## vacancy-ordered double perovskite Br6Cs2Te(111), 6.3 Å thin film
DFT (PBEsol) results
surface energy: 0.06 J/m²

## GeSiCSn in I212121, N substituting for C, 1 in 8
DFT (PBEsol) results
substitution energy: -0.88 eV

## GeNi5Pt3Si3 in Pm, neutral Pt vacancy defect (10-fold site), supercell size: 24 atoms, reference: pure elements
rev-vdW-DF2 results
remark: doubtful: it includes the strain energy of another functional's geometry
defect formation energy: 1.01 eV

## MnP-type PdSi in Pnma, In incorporated on the Pd sublattice, on 1 of 16 sublattice sites
DFT (PBEsol) results
substitution energy: 3.16 eV

## Al4HfZr in F-43m, W incorporated on the Zr sublattice, on 1 of 4 sublattice sites
DFT (PBEsol) results
substitution energy: 2.26 eV

## Cl3K2Tl in Immm
DFT (PBEsol) results
volume: 30.9 Å³ per atom

## CHf3N4Zr2 in R3m
HSEsol results
density of states within about 0.4 eV of the Fermi level: 0.240 states/eV per atom

## AgMgSn(110) in F-43m, 13.7 Å thin film
hybrid DFT (HSE06) results
density of states within about 0.2 eV of the Fermi level: 0.436 states/eV per atom

## Bi2CaRh(100) in P4/nmm, 6.8 Å thin film
r2SCAN+SOC results
remark: doubtful: it includes the strain energy of another functional's geometry
surface energy: 0.63 J/m²

## Al2Na2SSe3 in C2
MN15 results
computed widest gap near the Fermi level: 5.256 eV
computed gap between filled and empty levels: 5.256 eV

## Sc7As2Te2 in Imm2, neutral Te vacancy (8-fold site), 33-atom cell
BEEF-vdW results
remark: doubtful: the average over energy may be far from the value at the Fermi level itself, and can even change the other way
density of states within about 0.4 eV of the Fermi level: 1.071 states/eV per atom

## CuF4Pb in C2/m
optPBE-vdW results
remark: doubtful: it includes the strain energy of another functional's geometry
energy of formation: -2.09 eV per atom

## NTaV in P3m1, neutral interstitial N, 27-atom supercell
hybrid DFT (HSE06) results
density of states within about 0.4 eV of the Fermi level: 0.419 states/eV per atom

## Pt5Pd3 in R-3m
DFT (PBEsol) results
lattice constant a: 5.506 Å
lattice constant c: 13.53 Å

## LiNa5O6 in R32
r2SCAN50 results
remark: doubtful: the cell and its end members may not have kept one structure
energy of mixing from LiO and NaO in the P-6m2 structure: 74.13 meV/atom

## AsBa2InSn in P21/m
DFT (PBEsol) results
volume: 35.9 Å³ per atom

## Ir4La2Si3V in P-4m2, Ga incorporated on the Si sublattice (5-fold site), on 1 of 9 sublattice sites
DFT (PBEsol) results
remark: doubtful: it relaxed to a cell whose proportions differ from the given one's by over 8%
density of states within about 0.4 eV of the Fermi level: 0.695 states/eV per atom
net spin moment of the cell: 0.000 μB
largest spin moment on one atom: 0.000 μB

## MoS8V2W in P3m1, neutral S vacancy defect (site 6 of 8), 36-atom supercell
rVV10 results
density of states within about 0.4 eV of the Fermi level: 0.264 states/eV per atom
spin polarisation near the Fermi level: -32.88 %
net spin moment of the cell: 5.255 μB
largest spin moment on one atom: 0.806 μB

## Ni7Al in Fm-3m
r2SCAN+rVV10 results
density of states within about 0.4 eV of the Fermi level: 0.968 states/eV per atom
spin polarisation near the Fermi level: -61.59 %
largest spin moment on one atom: 0.833 μB

## MgSr2Zn, film, in (110) orientation,, approximately 14 Å thick, indexed in the ordered unit cell, with Ag on the outermost Zn sites
DFT (PBEsol) results
mean distance to the nearest neighbour: 3.298 Å
height between the outermost atoms: 11.15 Å
distance from a replaced site to the nearest atom of the rest of the film: 3.129 Å

## thortveitite (Sc2Si2O7) in C2/m, Te substituting for Sc, 1 in 8
LC-ωPBE results
computed widest gap near the Fermi level: 7.377 eV
computed gap between filled and empty levels: 7.377 eV
net spin moment of the cell: 1 μB
largest spin moment on one atom: 0.310 μB

## B2 RuTi in Pm-3m
LDA (VWN) results
density of states within about 0.4 eV of the Fermi level: 0.313 states/eV per atom

## Ga2HfPd(100) in Pnma, 9.8 Å thin film
PET-MAD-S 1.6 (machine-learned potential) results
surface energy: 1.79 J/m²

## N5Nb3Ti2(001) in C2/m, 9.7 Å thin film
DFT (PBEsol) results
work function: 3.30 eV

## Rh3Ru(111) in Pm-3m, 8.7 Å thin film
r2SCAN+SOC results
remark: doubtful
density of states within about 0.2 eV of the Fermi level: 1.326 states/eV per atom

## Rh2Sn4Zn in R-3m
r2SCAN-L results
density of states within about 0.2 eV of the Fermi level: 0.415 states/eV per atom

## Ba4SrZn5(110) in P4/mmm, 5.6 Å thin film
DFT (r2SCAN) results
surface energy: 0.47 J/m²

## BCsH4, film, in (001) orientation,, approximately 14 Å thick, indexed in the ordered unit cell, with F on the outermost H sites
HISS results
computed band gap: 6.90 eV

## Y4AlSe2 in P21/m
HSE12 results
density of states within about 0.4 eV of the Fermi level: 0.500 states/eV per atom

## epsilon1-Cu3Ge(001), 13.5 Å thin film
hybrid DFT (HSE06) results
density of states within about 0.2 eV of the Fermi level: 0.212 states/eV per atom

## monoclinic Cu2S3Si, vanadium incorporated on the Si sublattice, 25% V doping
WC results
net spin moment of the cell: 1 μB
largest spin moment on one atom: 0.923 μB

## S2Zr5 in C2/c
DFT-LDA results
remark: doubtful: it includes the strain energy of another functional's geometry
energy of formation: -1.09 eV per atom